Q: What does r2SCAN on r2SCAN+rVV10 geometries give for intact adsorbed SiH3(NEt2) on amorphous HfO2 bearing 6.7 OH groups per square nanometer (coverage 0.84 per nm²) (remark: one small patch, and a learned potential made the glass)?
A: The shift of the vacuum level by the adsorbate (relative to the adsorbate-free surface) is -0.34 eV.

Task: estimate the RPBE//r2SCAN+rVV10 result for the reaction I* + H* → HI(g) (recombinative desorption) at two top atoms that face each other across a trough (Si-I and Si-H) on otherwise H-covered Si(110) (1.25 nm² cell) (remark: r2SCAN+rVV10 missed its lab check on barriers; no saddle was found).
Answer: activation barrier 2.57 eV

Q: What does HSE06 on r2SCAN geometries give for a Zn atom (neighbours O at 1.90, 1.98 and 2.03 Å; H at 1.67 Å; nearest metal Ga at 2.98 Å; 1.67 Å from the defect) at an O vacancy holding one H (charge 0; as H on metal; the missing O was bonded to 1 Ga and 3 Zn; nearest metals Zn at 1.8 Å, Zn at 1.9 Å, Ga at 1.9 Å, Ga at 2.9 Å and Zn at 3.0 Å) in amorphous GaZnO_x (Ga/Zn = 1/1) (remark: not checked against measurements; a learned potential made the glass; it may ionize in a larger cell; the isotropic part lacks core polarization; this form is never the stable one in HSE06)?
A: The isotropic ⁶⁷Zn hyperfine coupling is 10.8 MHz, the principal ⁶⁷Zn hyperfine value (smallest in size) is 7.1 MHz, the principal ⁶⁷Zn hyperfine value (middle in size) is 9.1 MHz and the principal ⁶⁷Zn hyperfine value (largest in size) is 16.1 MHz.

Task: estimate the PBEsol result for the band of the bend of OH bonded to Si (mixed with the Si-O stretch of OH bonded to Si; motion of the slab's own bonds; 2 modes per cell) at the reacting site before the step O-H* + HfBr4 → O-HfBr3* + HBr on (101)-oriented alpha-cristobalite SiO2 with 4.9 Q3 Si-OH surface sites per nm² (1.6 nm² cell) (remark: not checked against measurements; rough, from few k-points).
Answer: infrared intensity (per cell, summed over both in-plane directions) 210 km/mol

Task: estimate the DD-RSH-CAM result for Gd on the Mg site in ordered Mg0.5Zn0.5O (Pmc21, No. 26) (an ordered alloy).
Answer: distance from the Gd atom to its nearest neighbour, O (charge +1) 2.15 Å and displacement of the Gd atom from the lattice site (charge +1) 0.08 Å

Q: What does transition-state theory on r2SCAN+rVV10 give for the reaction Si-N + CH3OH → Si-OCH3 + H-N of one molecule with one Si-N bond in amorphous phase of Si2N2O (at one 1.73 Å bond picked for a low transition state, with the attacked Si bonded to 1 O and 3 N, and the leaving N to 3 Si at angles of 93° and 156° to the bond) (remark: not checked against measurements; a learned potential made the glass; other bonds change too; may be several orders of magnitude too high; the attacked bond doesn't fully break; a higher saddle may lie on the way; no tunnelling or back reaction)?
A: The log10 of the rate per bond in s⁻¹ (in equilibrium with the gas at 1 bar, 25 °C) is -12.5.

Task: estimate the r2SCAN ΔSCF on r2SCAN+rVV10 geometries result for a Sn atom (bonded to 2 N, and to 2 Si of the surface) of intact adsorbed Sn(NMe2)4 on bare C54-phase TiSi2(001) (coverage 0.64 per nm²) (remark: not checked against measurements; the thin slab distorts; the surface is metastable, as it has a lower form; partly dissociated, with a bond stretched by over 18%; at best metastable, as a reacted form is lower).
Answer: core-level Sn 3d5/2 binding-energy shift (relative to Sn bonded to 4 N in gaseous Sn(NMe2)4, after adding the adsorbate-free surface's work function) -1.92 eV, initial-state part of the Sn 3d5/2 shift (relative to Sn bonded to 4 N in gaseous Sn(NMe2)4, after adding the adsorbate-free surface's work function) 0.52 eV and final-state (screening) part of the Sn 3d5/2 shift (relative to Sn bonded to 4 N in gaseous Sn(NMe2)4, after adding the adsorbate-free surface's work function) -2.44 eV

Task: estimate the PBE0-D3(BJ)/SMD//B3LYP-D4 with no outer waters result for the aqueous conversion of [Hg(CH2N5)(OH)(H2O)] (T-shaped, singlet, ligand bound by 1 ring N) to [Hg(CH2N5)(OH)] (linear, singlet, ligand bound by 1 ring N) (balanced by liquid water; ligand, in any protonation state: 5-aminotetrazolate) (remark: not checked against measurements).
Answer: standard Gibbs energy change at 25 °C -5.6 kJ/mol

Task: estimate the r2SCAN+rVV10//rev-vdW-DF2 result for the reaction CH3CH* → CH2CH* + H* on Ir(100) (remark: not checked against measurements).
Answer: reaction energy (each species adsorbed separately) -0.66 eV

Q: What does one-shot HSE06 on r2SCAN+rVV10 orbitals and geometries give for a free-standing (010) film of 6 cation layers cut from polar orthorhombic (Pca21) ZrO2 (polar axis c, 2×1 cell, bare, doped with 1 Ti for Zr per 54 Å² cell, dopants in the outermost cation layer) (remark: not checked against measurements; the k-mesh can miss a band edge)?
A: The ionisation energy (face near the dopants) is 8.63 eV, the ionisation energy (far face) is 8.76 eV, the electron affinity (face near the dopants) is 3.36 eV, the electron affinity (far face) is 3.49 eV and the theoretical band gap (counting any surface states) is 5.3 eV.

Task: estimate the rev-vdW-DF2 result for the reaction Ru(CH3)Cp(CO)2* + H* → RuCp(CO)2* + CH4* on Ru(0001) precovered with 10.1 H per nm² (1.59 nm² cell) (remark: the search may have missed a lower arrangement of the layer).
Answer: Ru-C distance in the transition state (breaking bond) 2.27 Å, C-H distance in the transition state (forming bond) 1.62 Å, magnitude of the transition state's imaginary frequency (rigid slab) 502 cm-1, net Bader charge on the adsorbate in the transition state -0.62 e and zero-point correction to the forward barrier -0.07 eV

Q: What does PBEsol on HSE06 geometries give for a Si-on-N antisite adjacent to Al on the Si site in β-trisilicon tetranitride (charge +1, spin 1/2, on the N site with 3 Si at a mean 1.73 Å, about C1 symmetry, nucleus: Al with 3 N at 1.77 to 1.79 Å and 1 Si at 2.49 Å, part of the defect, 2.49 Å from the atom with the most spin) (remark: this charge is never the stable one; the isotropic part lacks core polarization)?
A: The isotropic ²⁷Al hyperfine coupling a is 3.21 MHz and the axial ²⁷Al hyperfine coupling b (A∥ = a + 2b) is 8.14 MHz.

Task: estimate the TASK on r2SCAN geometries result for wurtzite CdS (P63mc) with Br on 1.39% of the S sites (2.8×10²⁰ cm⁻³) (periodic array of neutral dopants, at the undoped r2SCAN+rVV10 lattice, no spin-orbit coupling) (remark: the same calculation in HSE06 missed its lab check).
Answer: rise of the absorption edge (undoped host with as many electrons in rigid bands) 0.664 eV, optical effective mass (undoped host with as many electrons in rigid bands) 0.332 m_e and unscreened plasma energy (undoped host with as many electrons in rigid bands) 1.07 eV

Task: estimate the r2SCAN+rVV10 on r2SCAN geometries result for interstitial Zn in amorphous La2O3 (charge +2, mean over cells) (remark: not checked against measurements; a learned potential made the glass).
Answer: barrier to migrate 10 Å from its lowest site 2.11 eV

Q: What does HISS + one-dimensional multiphonon theory with HSE06 coupling give for the H interstitial adjacent to N on the O site in indium gallium zinc oxide (P2/m, No. 10) (with its cations ordered, on the O site with 2 Ga + 2 Zn neighbours at a mean 2.03 Å, net spin 1 μB at charge +1 and 0 μB at charge 0, in a metastable form at charge 0) (remark: one charge is never the lowest (negative U); the pair isn't bound at some charges; depends on where the coupling is taken; such values missed their lab check badly, and real capture can be far faster)?
A: The direct multiphonon capture cross-section at 300 K (electron capture at charge +1) is 4e-15 cm² and the direct multiphonon capture cross-section at 300 K (hole capture at charge 0) is 4.2e-16 cm².

Task: estimate the r2SCAN-D4//rev-vdW-DF2 result for the sublimation HgI2(s) → HgI2(g) (layered structure, space group I41/amd, 8 formula units per primitive cell) (remark: the same calculation in rev-vdW-DF2 missed its lab check on differences between like compounds).
Answer: static sublimation energy (no vibrations) 76.0 kJ/mol, sublimation enthalpy at 298 K 72.4 kJ/mol and D4 dispersion part of the static sublimation energy 30.2 kJ/mol

Task: estimate the HSE06+D3(BJ) result for a near-interfacial O_i defect in the a-HfO2/single-layer MoS2 heterostructure (5.5 Å into the amorphous HfO2 from interface 1, bonded to 1 Hf + 1 O at charge +1, bonded to 3 Hf at charge -2) (remark: one site in one model; a metastable level; includes a wider rearrangement of the stack; the defect moves or rebonds away from this site; its depth differs with its charge; this method missed its lab check).
Answer: mass-weighted displacement ΔQ between the charge states (-1/-2) 5.5 amu^½ Å

Q: What does r2SCAN+rVV10 give for the reaction SiCl4 → SiCl3* + Cl* (dissociative adsorption) on bare TiN(100) (1.16 nm² cell)?
A: The Si-Cl distance at the transition state (a bond that the reaction breaks) is 3.18 Å and the lower bound on the transition state's imaginary frequency is 76 cm-1.

Q: What does ωB97M-V//ωB97X-D3(BJ) give for an intermediate of the gas-phase insertion B(CH3)3 + GeH2 → CH3B(CH3)GeH2CH3 (singlet, with both the old and the new bonds) (remark: not checked against measurements)?
A: The enthalpy at 298 K relative to the separated reactants is -47.6 kJ/mol.

Q: What does DD-PBE0 on HSE06 geometries give for Y on Zr's site next to interstitial H in HfZrO4 (Pc) (polar orthorhombic phase, Hf and Zr in alternate (001) planes, charge -1, spin 1/2, about C1 symmetry, nucleus: Zr with 7 O at 2.11 to 2.28 Å and 1 H at 2.50 Å, with the most spin) (remark: this charge is never the stable one)?
A: The net spin on the atom (in its Voronoi cell) is 0.360 electrons.

Task: estimate the PBE0-D3(BJ)//ωB97X-D3(BJ) result for the product complex of the gas-phase protolysis Co(Me-amd)2 + HCl → Co(Me-amd)Cl + HMe-amd (quartet; HMe-amd: N,N'-dimethylacetamidine, Me-amd: N,N'-dimethylacetamidinate) (remark: not checked against measurements).
Answer: enthalpy at 298 K relative to the separated reactants -165.8 kJ/mol

Q: What does PBEsol give for rhodium replacing gold at the 60-degree (1/2)⟨110⟩ dislocation in gold (Fm-3m, No. 225) (Burgers vector 1/2⟨110⟩, line along ⟨110⟩, glide plane (111), one defect per 8.7 Å of line) (remark: the same calculation in r2SCAN missed its lab check in other metals)?
A: The binding energy to the dislocation (positive if they attract) is 0.03 eV.

Q: What does RPBE//rev-vdW-DF2 give for *MoOCl4 → *MoCl4 + *O on Mo(321) predosed with boron to 16.2 atoms nm⁻² (1.11 nm² cell) (remark: it may split as it lands; the search may have missed a lower arrangement of the layer; the barrier may be far too high, as the top wasn't joined to the reactant; no saddle, as the path falls straight to the products)?
A: The energy of the proposed path's top above the adsorbed reactant is 0.90 eV.

Q: What does HISS + transition-state theory with r2SCAN prefactors give for interstitial H in amorphous Ga-Zn oxide (Ga:Zn = 2:1) (168-atom sample no. 7) (remark: a learned potential made the glass; the activation energy is too high, to judge by measurements)?
A: The log10 of the defect's diffusivity in cm²/s (at 100 °C, Fermi level at the conduction band minimum, with trapping at charge -1) is -21.0, the log10 of the defect's diffusivity in cm²/s (at 200 °C, Fermi level at the conduction band minimum, with trapping at charge -1) is -17.1, the log10 of the defect's diffusivity in cm²/s (at 300 °C, Fermi level at the conduction band minimum, with trapping at charge -1) is -14.5 and the log10 of the defect's diffusivity in cm²/s (at 400 °C, Fermi level at the conduction band minimum, with trapping at charge -1) is -12.7.

Task: estimate the TASK result for near-interface Al_Ga in an a-HfO2/a-InGaZnO4 stack (2.9 Å into the amorphous InGaZnO4 from interface 1) (remark: one site in one model; a metastable level in HSE06; the glass itself may hold the carrier; the same calculation in HSE06 missed its lab check).
Answer: transition level above valence band of amorphous InGaZnO4 (+1/0) 0.30 eV

Q: What does r2SCAN on HSE06 geometries give for the H interstitial adjacent to La on the Al site in α-aluminium oxide (charge 0, spin 1/2, about C1 symmetry, nucleus: La with 9 O at 2.14 to 2.89 Å and 1 H at 2.82 Å, part of the defect, 2.82 Å from the atom with the most spin) (remark: this charge is never the stable one; the isotropic part lacks core polarization)?
A: The isotropic ¹³⁹La hyperfine coupling a is -13.8 MHz and the axial ¹³⁹La hyperfine coupling b (A∥ = a + 2b) is -0.92 MHz.

Q: What does DD-r2SCAN give for Ta on the Zn site in B4 zinc(II) oxide (in its lowest form at each charge) (remark: not checked against measurements)?
A: The relaxation volume (charge +3, Fermi level at the valence band top) is 18.3 Å³, the relaxation volume (charge +3, Fermi level at the conduction band bottom) is 25.8 Å³, the slope of the formation energy with tensile biaxial strain in the (001) plane (charge +3, Fermi level at the valence band top) is -285 meV/% and the slope of the formation energy with tensile strain under uniaxial stress along [100] (charge +3, Fermi level at the valence band top) is -78 meV/%.

Q: What does DD-PBE0 on HSE06 geometries give for Ca on Al's site next to a vacancy of N in wurtzite AlN (P63mc) (charge -1, spin 1/2, about C1 symmetry, nucleus: N with 4 Al at 1.86 to 1.91 Å, 4.91 Å from the atom with the most spin)?
A: The isotropic ¹⁴N hyperfine coupling a is 22.6 MHz, the axial ¹⁴N hyperfine coupling b (A∥ = a + 2b) is 2.29 MHz, the quadrupole coupling eQVzz/h of ¹⁴N is 0.15 MHz and the net spin on the atom (in its Voronoi cell) is 0.053 electrons.

Q: What does r2SCAN on HSE06 geometries give for O on the N site adjacent to Al on the B site in h-boron nitride (P63/mmc, No. 194) (at the measured lattice, charge 0, spin 1/2, about Cs symmetry, nucleus: Al with 3 N at 1.78 to 2.26 Å and 1 O at 1.88 Å, part of the defect, 2.34 Å from the atom with the most spin) (remark: the isotropic part lacks core polarization)?
A: The isotropic ²⁷Al hyperfine coupling a is 510 MHz and the axial ²⁷Al hyperfine coupling b (A∥ = a + 2b) is 30.6 MHz.

Q: What does r2SCAN give for antipolar orthorhombic (Pbca) HfO2 doped with 6.25 cat.% Y, charge-compensated by oxygen vacancies on 1.56% of the O sites (clamped to the polar phase's (111) plane at -2% biaxial strain, in its own lowest orientation, one quasi-random Hf30Y2O63 cell) (remark: not checked against measurements)?
A: The theoretical band gap (counting any defect levels) is 4.4 eV.

Task: estimate the PBEsol on HSE06 geometries result for a Si vacancy adjacent to vanadium on the Si site in 4H-carborundum (4H polytype, charge -1, spin 1, on the hexagonal site of Si and the quasi-cubic site of Si, about Cs symmetry, nucleus: Si with 4 C at 1.84 to 1.90 Å, 1.84 Å from the atom with the most spin) (remark: the isotropic part lacks core polarization).
Answer: isotropic ²⁹Si hyperfine coupling a 9.95 MHz and axial ²⁹Si hyperfine coupling b (A∥ = a + 2b) 0.04 MHz

Task: estimate the PBEsol result for a 6-atom Nb cluster on bare MgO(100) (lowest form found, unreacted with the surface) (remark: the same calculation in r2SCAN+rVV10 missed its lab check).
Answer: binding energy per atom against isolated adatoms (positive if bound) 3.59 eV, energy to detach one atom as an isolated adatom 4.68 eV, energy per atom relative to the bulk metal 2.37 eV, energy to split into adsorbed clusters of 4 and 2 atoms 3.90 eV and energy to split into adsorbed clusters of 3 and 3 atoms 5.90 eV